Calculated properties

HISS predicts that an As dangling bond (backed by one As, one Ga and one In) with S in place of the As near the interface of Al2O3 on As-terminated In0.5Ga0.5As(001) (top interface Al2O3/In0.5Ga0.5As(001) with As termination, no. 1, 0.9 Å on the In0.5Ga0.5As side) (remark: one site in one model; a metastable level in HSE06; the same calculation in HSE06 missed its lab check) has a transition level above valence band of In0.5Ga0.5As (0/-1) of 0.84 eV.